At the r2SCAN+D3(BJ) level, Cu8 Li3 Zn3 (C2/m, No. 12) (remark: doubtful: it includes the strain energy of another functional's geometry) shows a ΔH_mix relative to Cu4Zn3 (Immm) and Cu4Li3 (Immm) of -46.83 meV per atom.